When SbSeBr (P3m1) is calculated with r2SCAN+D3(BJ), the incompressibility is 24 GPa.